Simulation summary

r2SCAN predicts that cerium tetraboride (CeB4) (P4/mbm) has a G of 176 GPa, a Young's modulus of elasticity of 398 GPa, a Poisson's ratio of 0.13, a calculated density of 5.80 g cm⁻³, a bulk modulus of 180 GPa and an A^U of 0.09. Experimentally, it has a density of 5.74 g/cm³ (theoretical density).

r2SCAN gives CaMg14Ti (P-6m2) a G of 15.6 GPa, a Young's modulus of elasticity of 41.2 GPa, a Poisson's ratio of 0.32, a calculated density of 1.91 g cm⁻³, a bulk modulus of 38.7 GPa and an A^U of 2.1.

r2SCAN gives CdZnGe2P4 (I-4) a G of 46.0 GPa, a Young's modulus of elasticity of 115 GPa, a Poisson's ratio of 0.26, a calculated density of 4.38 g cm⁻³, a bulk modulus of 78.7 GPa and an A^U of 0.54.

r2SCAN gives Sr8ZnAl2 (C2/m) a G of 11.7 GPa, a Young's modulus of elasticity of 29.0 GPa, a Poisson's ratio of 0.24, a calculated density of 3.10 g cm⁻³, a bulk modulus of 17.8 GPa and an A^U of 0.92.

r2SCAN gives Nb5GaP2 (I4/mcm) a G of 114 GPa, a Young's modulus of elasticity of 286 GPa, a Poisson's ratio of 0.26, a calculated density of 7.75 g cm⁻³, a bulk modulus of 195 GPa and an A^U of 0.01.

r2SCAN gives Ti2Pt2InBi (I-42d) a G of 49.6 GPa, a Young's modulus of elasticity of 132 GPa, a Poisson's ratio of 0.34, a calculated density of 10.9 g cm⁻³, a bulk modulus of 135 GPa and an A^U of 0.08.

r2SCAN predicts that Ca3Cu2Al4 (C2/m) has a G of 23.6 GPa, a Young's modulus of elasticity of 61.6 GPa, a Poisson's ratio of 0.31, a calculated density of 3.00 g cm⁻³, a bulk modulus of 50.5 GPa and an A^U of 2.1.

r2SCAN gives Hf2Ni (I4/mcm) a G of 23.7 GPa, a Young's modulus of elasticity of 67.3 GPa, a Poisson's ratio of 0.42, a calculated density of 13 g cm⁻³, a bulk modulus of 137 GPa and an A^U of 1.5.

r²SCAN+rVV10 gives Mn2Te2Se (R-3m) a G of 15.1 GPa, a Young's modulus of elasticity of 39.6 GPa, a Poisson's ratio of 0.31, a calculated density of 6.08 g cm⁻³, a bulk modulus of 31.2 GPa and an A^U of 1.9.

r2SCAN predicts that Co4AgGa5 (P4/mmm) has a G of 58.7 GPa, a Young's modulus of elasticity of 156 GPa, a Poisson's ratio of 0.32, a calculated density of 9.08 g cm⁻³, a bulk modulus of 147 GPa and an A^U of 0.31.

r2SCAN predicts that Sc5Ge3 (P6_3/mcm) has a G of 72.7 GPa, a Young's modulus of elasticity of 172 GPa, a Poisson's ratio of 0.18, a calculated density of 4.57 g cm⁻³, a bulk modulus of 89.2 GPa and an A^U of 0.09.

r2SCAN gives Y3PtGa5 (P-62m) a G of 66.4 GPa, a Young's modulus of elasticity of 162 GPa, a Poisson's ratio of 0.22, a calculated density of 7.58 g cm⁻³, a bulk modulus of 95.8 GPa and an A^U of 0.24.

r2SCAN gives Co2Sb3 (R-3c) a G of 57.5 GPa, a Young's modulus of elasticity of 147 GPa, a Poisson's ratio of 0.28, a calculated density of 8.39 g cm⁻³, a bulk modulus of 111 GPa and an A^U of 0.57.

r2SCAN predicts that Mn2FePt9 (P4/mmm) has a G of 93.0 GPa, a Young's modulus of elasticity of 246 GPa, a Poisson's ratio of 0.33, a calculated density of 17.9 g cm⁻³, a bulk modulus of 235 GPa and an A^U of 0.42.

r2SCAN predicts that AgCrGeSe3 (Cmcm) has a G of 23.6 GPa, a Young's modulus of elasticity of 60.8 GPa, a Poisson's ratio of 0.29, a calculated density of 5.91 g cm⁻³, a bulk modulus of 40.6 GPa and an A^U of 1.7.

r²SCAN+rVV10 predicts that CrTa2SeS5 (Cm) has a G of 26.8 GPa, a Young's modulus of elasticity of 67.3 GPa, a Poisson's ratio of 0.26, a calculated density of 6.17 g cm⁻³, a bulk modulus of 34.8 GPa and an A^U of 4.8.